Mo(110) surface with a 1/2 ML (2×1) oxygen overlayer in threefold sites, C atom (bonded to 3 H and N; one of 4 alike) of intact adsorbed Hf(NEtMe)4, surface coverage 0.55 nm⁻² / r²SCAN on r²SCAN+rVV10 geometries (remark: at best metastable, as a reacted form is lower) / Bader charge on C in the ground state 0.27 e / QTAIM charge of C in the presence of the core hole, including the hole's charge -0.82 e / Bader electron gain ΔN of the adsorbate in response to core ionization (overestimates the transferred charge) 0.42 / CLS_max − CLS_min for C 1s over like atoms (initial state) 0.40 eV
bare NiAl(110), C atom (in a molecule with no bond to the surface; bonded to 3 H and Pt; one of 3 alike) of intact adsorbed Pt(MeCp)Me3, coverage 1.08 per nm² / r²SCAN on r²SCAN+rVV10 geometries / Bader charge on C in the ground state -0.09 e
bare W(110), C atom (bonded to 3 H and Al) of intact adsorbed AlMe2Cl, coverage 0.88 per nm² / r²SCAN on r²SCAN+rVV10 geometries (remark: at best metastable, as a reacted form is lower) / Bader charge on C in the ground state -0.77 e / QTAIM charge of C in the presence of the core hole, including the hole's charge -1.36 e / Bader electron gain ΔN of the adsorbate in response to core ionization (overestimates the transferred charge) 0.68
amorphous InGaZnO4 with 6.9 OH per nm², C atom (in a molecule with no bond to the surface; bonded to O and Mo; one of 6 alike) of intact adsorbed Mo(CO)6, coverage 0.86 per nm² / r²SCAN on r²SCAN+rVV10 geometries (remark: one small patch, and a learned potential made the glass; the surface is metastable, as it has a lower form) / Bader charge on C in the ground state 0.89 e / QTAIM charge of C in the presence of the core hole, including the hole's charge 0.37 e / Bader electron gain ΔN of the adsorbate in response to core ionization (overestimates the transferred charge) 0.06 / CLS_max − CLS_min for C 1s over like atoms (initial state) 0.13 eV
clean C54-TiSi2(001), C atom (bonded to O and Co, and to 2 Si and Ti of the surface; one of 4 alike) of intact adsorbed dicobalt hexacarbonyl tert-butylacetylene, surface coverage 0.64 nm⁻² / r²SCAN on r²SCAN+rVV10 geometries (remark: the thin slab distorts; the surface is metastable, as it has a lower form; partly dissociated, with a bond stretched by over 18%) / Bader charge on C in the ground state -0.51 e / QTAIM charge of C in the presence of the core hole, including the hole's charge -0.97 e / Bader electron gain ΔN of the adsorbate in response to core ionization (overestimates the transferred charge) 0.97 / CLS_max − CLS_min for C 1s over like atoms (initial state) 0.30 eV
bare β-Si3N4(0001), C atom (bonded to F and 2 C, and to N of the surface) of intact adsorbed hexafluorobutadiene, coverage 0.67 per nm² / r²SCAN on r²SCAN+rVV10 geometries (remark: the surface is metastable, as it has a lower form; at best metastable, as a reacted form is lower) / Bader charge on C in the ground state 1.08 e / QTAIM charge of C in the presence of the core hole, including the hole's charge 0.01 e / Bader electron gain ΔN of the adsorbate in response to core ionization (overestimates the transferred charge) 0.77
fluorinated monoclinic HfO2(-111), with 18.3 F per nm², C atom (bonded to 3 H and N; C-N 1.46 Å; one of 2 alike) of intact adsorbed Hf(NEtMe)4, coverage 0.76 per nm² / r²SCAN on r²SCAN+rVV10 geometries (remark: the surface is metastable, as it has a lower form; a bond of the surface opens) / Bader charge on C in the ground state 0.36 e / QTAIM charge of C in the presence of the core hole, including the hole's charge -0.76 e / Bader electron gain ΔN of the adsorbate in response to core ionization (overestimates the transferred charge) 0.05
α-cristobalite SiO2(101) with 2.4 OSiMe3 and 2.4 OH per nm², C atom (in a molecule with no bond to the surface; bonded to 2 H and 2 C; one of 2 alike) of intact adsorbed BuPO3H2, coverage 0.61 per nm² / r²SCAN on r²SCAN+rVV10 geometries (remark: one of several forms of this termination) / Bader charge on C in the ground state 0.03 e / QTAIM charge of C in the presence of the core hole, including the hole's charge -1.07 e / Bader electron gain ΔN of the adsorbate in response to core ionization (overestimates the transferred charge) 0.05 / CLS_max − CLS_min for C 1s over like atoms (initial state) 0.11 eV
hydroxylated (0001) surface of α-Al2O3 with a bridging OH density of 15.3 nm⁻², C atom (in a molecule with no bond to the surface; bonded to 3 H and C; one of 12 alike) of intact adsorbed Hf(OtBu)4, surface coverage 0.73 nm⁻² / r²SCAN on r²SCAN+rVV10 geometries / Bader charge on C in the ground state 0.00 e / QTAIM charge of C in the presence of the core hole, including the hole's charge -1.10 e / Bader electron gain ΔN of the adsorbate in response to core ionization (overestimates the transferred charge) 0.05 / CLS_max − CLS_min for C 1s over like atoms (initial state) 0.24 eV
adsorbate-free Cu (111) facet, C atom (in a molecule with no bond to the surface; bonded to 3 H and C; one of 3 alike) of intact adsorbed NEt3, surface coverage 1.14 nm⁻² / r²SCAN on r²SCAN+rVV10 geometries / Bader charge on C in the ground state 0.05 e
hydroxylated monoclinic ZrO2(-111), with 4.5 bridging OH per nm², C atom (bonded to 3 H and Si; one of 3 alike) of intact adsorbed SiMe3(OMe), coverage 0.75 per nm² / r²SCAN on r²SCAN+rVV10 geometries (remark: a bond of the surface opens) / Bader charge on C in the ground state -0.70 e / QTAIM charge of C in the presence of the core hole, including the hole's charge -1.40 e / Bader electron gain ΔN of the adsorbate in response to core ionization (overestimates the transferred charge) 0.08 / CLS_max − CLS_min for C 1s over like atoms (initial state) 0.36 eV
hydroxylated hexagonal La2O3(0001), with 10.0 OH per nm², C atom (in C12H29N3Ta; bonded to 2 H, N and C; 2.4 Å above the adsorbate-free surface's top heavy atom; one of 3 alike) of the adsorbed product of the step O-H* + Ta(NtBu)(NEt2)3 → O-Ta(NtBu)(NEt2)2* + HNEt2, coverage 0.83 per nm² / r²SCAN on r²SCAN+rVV10 geometries (remark: one of several forms of this termination; the surface is metastable, as it has a lower form; the product may have lower forms) / Bader charge on C in the ground state 0.40 e / CLS_max − CLS_min for C 1s over like atoms (initial state) 0.09 eV
TiN(111) with NH adsorbed at 100% of the lattice positions that the next N atoms would occupy, C atom (bonded to 3 H and O; one of 4 alike) of intact adsorbed Hf(OMe)4, surface coverage 1.08 nm⁻² / r²SCAN on r²SCAN+rVV10 geometries (remark: an idealized termination; the hole is probably overscreened in this small cell) / QTAIM charge of C in the presence of the core hole, including the hole's charge -0.55 e / Bader electron gain ΔN of the adsorbate in response to core ionization (overestimates the transferred charge) 0.37
adsorbate-free Rh (111) facet, C atom (bonded to H, 2 C and Ru; C-C 1.41 to 1.43 Å, C-Ru 2.27 Å; one of 5 alike) of intact adsorbed RuCp2, surface coverage 1.01 nm⁻² / r²SCAN on r²SCAN+rVV10 geometries (remark: partly dissociated, with a bond stretched by over 18%; at best metastable, as a reacted form is lower) / Bader charge on C in the ground state -0.09 e / QTAIM charge of C in the presence of the core hole, including the hole's charge -1.25 e / Bader electron gain ΔN of the adsorbate in response to core ionization (overestimates the transferred charge) 0.82 / CLS_max − CLS_min for C 1s over like atoms (initial state) 0.25 eV
bare Ir(111), C atom (bonded to O and Co; one of 2 alike) of intact adsorbed dicobalt hexacarbonyl tert-butylacetylene, coverage 0.63 per nm² / r²SCAN on r²SCAN+rVV10 geometries (remark: partly dissociated, with a bond stretched by over 18%; at best metastable, as a reacted form is lower) / Bader charge on C in the ground state 1.00 e / QTAIM charge of C in the presence of the core hole, including the hole's charge 0.37 e / Bader electron gain ΔN of the adsorbate in response to core ionization (overestimates the transferred charge) 0.95
O-precovered Ru(0001) (0.25 ML, hcp sites, 2×2), C atom (bonded to 2 H, C and Zn; C-C 1.53 Å, C-Zn 1.97 Å) of intact adsorbed ZnEt2, surface coverage 0.57 nm⁻² / r²SCAN on r²SCAN+rVV10 geometries (remark: at best metastable, as a reacted form is lower) / Bader charge on C in the ground state -0.33 e / QTAIM charge of C in the presence of the core hole, including the hole's charge -1.15 e / Bader electron gain ΔN of the adsorbate in response to core ionization (overestimates the transferred charge) 0.43
bare AlN(10-10), C atom (bonded to 2 H, C and Ga, and to Al of the surface) of intact adsorbed GaEt3, coverage 1.08 per nm² / r²SCAN on r²SCAN+rVV10 geometries (remark: at best metastable, as a reacted form is lower) / Bader charge on C in the ground state -0.71 e / QTAIM charge of C in the presence of the core hole, including the hole's charge -1.34 e / Bader electron gain ΔN of the adsorbate in response to core ionization (overestimates the transferred charge) 0.20
hydroxylated wurtzite ZnO(0001), with 5.6 bridging OH per nm², C atom (in C2H5Zn; bonded to 3 H and C) of reacted ZnEt2 (split into C2H5Zn (on O) and C2H5 (on Zn)), coverage 0.92 per nm² / r²SCAN on r²SCAN+rVV10 geometries (remark: the slab has an unscreened polarization field; other products may be lower) / Bader charge on C in the ground state 0.02 e / QTAIM charge of C in the presence of the core hole, including the hole's charge -1.08 e / Bader electron gain ΔN of the adsorbate in response to core ionization (overestimates the transferred charge) 0.16
hydroxylated anatase TiO2(001), with 4.7 terminal OH per nm², C atom (in C11H18OTi; bonded to 3 H and O) of the adsorbed product of the step O-H* + O-Ti(C5Me5)(OMe)2* → (O)2Ti(C5Me5)(OMe)* + MeOH (earlier: Ti(C5Me5)(OMe)3 binds at O-H and loses OMe as MeOH), coverage 0.78 per nm² / r²SCAN on r²SCAN+rVV10 geometries (remark: the real surface's full reconstruction is left out; the product may have lower forms) / Bader charge on C in the ground state 0.47 e / QTAIM charge of C in the presence of the core hole, including the hole's charge -0.51 e / Bader electron gain ΔN of the adsorbate in response to core ionization (overestimates the transferred charge) 0.13
hydroxyl-terminated bixbyite In2O3(111) with 3.4 bridging OH groups per square nanometer, C atom (in C2H6Ga; bonded to 3 H and Ga; C-Ga 1.95 Å) of the adsorbed product of the step O-H* + GaMe3 → O-GaMe2* + CH4, surface coverage 0.56 nm⁻² / r²SCAN on r²SCAN+rVV10 geometries (remark: the product may have lower forms) / Bader charge on C in the ground state -0.41 e / QTAIM charge of C in the presence of the core hole, including the hole's charge -1.22 e / Bader electron gain ΔN of the adsorbate in response to core ionization (overestimates the transferred charge) 0.15
bare (110)-oriented surface of rutile-structured SnO2, C atom (in C9H17HfN2; bonded to 3 H and N; C-N 1.45 Å; one of 3 alike) of reacted HfCp(NMe2)3 (split into C9H17HfN2 (on O) and C2H6N (on Sn)), surface coverage 0.78 nm⁻² / r²SCAN on r²SCAN+rVV10 geometries (remark: other products may be lower) / Bader charge on C in the ground state 0.36 e / QTAIM charge of C in the presence of the core hole, including the hole's charge -0.72 e / Bader electron gain ΔN of the adsorbate in response to core ionization (overestimates the transferred charge) 0.24 / CLS_max − CLS_min for C 1s over like atoms (initial state) 0.64 eV
niobium disilicide (P6_222), C_i diffusion, highest-energy TS for 3D migration, C coordination: 2 Si + 1 Nb / r2SCAN / Bader charge on C -2.15 e / C Bader volume 12.1 Å³
single C atom inserted into amorphous Al60Ti40, in one cell, at the most stable site, with nearby atoms Al 2.04, Ti 2.06, Ti 2.06, Al 2.08, Ti 2.19, Ti 2.23 Å away / r2SCAN (remark: a learned potential made the glass) / C Bader charge -2.55 e / estimated partial volume per C atom 3.1 Å³ / shift in the cell's net magnetic moment on C addition -1.35 μ_B / maximum host-atom displacement (Al atom) 0.23 Å
bare (10-10) face of GaN, C atom (bonded to 3 H and Al; one of 2 alike) of intact adsorbed AlMe2(OiPr), surface coverage 1.01 nm⁻² / r²SCAN on r²SCAN+rVV10 geometries (remark: at best metastable, as a reacted form is lower) / Bader charge on C in the ground state -0.71 e / QTAIM charge of C in the presence of the core hole, including the hole's charge -1.36 e / Bader electron gain ΔN of the adsorbate in response to core ionization (overestimates the transferred charge) 0.11
iridium dioxide (P4_2/mnm), C_i diffusion, stable site: C on an O site with the O kicked out, topmost saddle of the 3D hopping network, C next to 3 O / r2SCAN / Bader charge on C 1.90 e / C Bader volume 3.0 Å³
bare Ge(100), with buckled dimers (p(2×2)), C atom (in C5H5; bonded to H and 2 C; C-C 1.41 to 1.45 Å; one of 2 alike) of the adsorbed product of the step MgCp2 → Mg(C5H5)* + C5H5*, coverage 0.78 per nm² / r²SCAN on r²SCAN+rVV10 geometries (remark: the product may have lower forms) / Bader charge on C in the ground state -0.19 e / QTAIM charge of C in the presence of the core hole, including the hole's charge -1.27 e / Bader electron gain ΔN of the adsorbate in response to core ionization (overestimates the transferred charge) 0.43 / CLS_max − CLS_min for C 1s over like atoms (initial state) 0.16 eV
4H-silicon carbide, (Cl_C + Ti_Si) complex, 4H polytype, charge +3, on the C site with 4 Si at 1.89 Å and the Si site with 4 C at 1.88 to 1.89 Å, atom: C with 3 Si at 1.85 to 1.89 Å and 1 Ti at 1.96 Å, 2.0 Å from the defect / r2SCAN / ground-state Bader charge of C -2.45 e / shift in the QTAIM atomic charge of C from its value in the defect-free crystal 0.28 e
fluorine-passivated Si(100)-2×1 surface with a single F on every dimer atom, C atom (in C9H17N2Zr; bonded to H, 2 C and Zr; one of 5 alike) of reacted ZrCp(NMe2)3 (split into C9H17FN2Zr (with F from the slab, on F) and C2H6N (on Si)), surface coverage 0.85 nm⁻² / r²SCAN on r²SCAN+rVV10 geometries (remark: other products may be lower) / Bader charge on C in the ground state -0.31 e / QTAIM charge of C in the presence of the core hole, including the hole's charge -1.30 e / Bader electron gain ΔN of the adsorbate in response to core ionization (overestimates the transferred charge) 0.11 / CLS_max − CLS_min for C 1s over like atoms (initial state) 0.08 eV
adsorbate-free Pt (111) facet, C atom (in CO; bonded to O, and to 3 Pt of the surface) of the adsorbed product of the step Ni(CO)4 → Ni(CO)3* + CO*, surface coverage 0.94 nm⁻² / r²SCAN on r²SCAN+rVV10 geometries (remark: the program warned about the relaxation's electronic state; the product may have lower forms) / Bader charge on C in the ground state 0.89 e / QTAIM charge of C in the presence of the core hole, including the hole's charge 0.14 e / Bader electron gain ΔN of the adsorbate in response to core ionization (overestimates the transferred charge) 1.20
adsorbate-free Ta (110) facet, C atom (in CH3Al; bonded to 3 H and Al) of the adsorbed product of the step AlMe2* → AlMe* + Me* (earlier: AlMe3 monomer dissociates at its bond to Me), surface coverage 0.81 nm⁻² / r²SCAN on r²SCAN+rVV10 geometries (remark: the product may have lower forms; a charge-transfer final state, so the main line may lie higher) / QTAIM charge of C in the presence of the core hole, including the hole's charge -1.38 e / Bader electron gain ΔN of the adsorbate in response to core ionization (overestimates the transferred charge) 0.92
zirconium disilicide (Cmcm), V_Zr–C complex, C coordinated by 3 Si and 1 Zr / r2SCAN / Bader charge on C -2.49 e / C Bader volume 15.7 Å³
tantalum disilicide (P6_222), C_i diffusion, highest-energy TS for 3D migration, C coordination: 2 Si + 2 Ta / r2SCAN / Bader charge on C -2.04 e / C Bader volume 11.4 Å³